Calculated properties

At the r²SCAN level, Al3Sc (L12, Cu3Au structure type), Σ5 (210)[001] symmetric tilt GB, S on Sc site (replacing the most tightly squeezed scandium atom, one solute atom for every 1.12 nm²) (remark: not checked against measurements; the solute relaxes over 1 Å off that site) shows a segregation energy E_seg (zero: solute substituting in bulk Al3Sc, negative: bound) of -1.31 eV.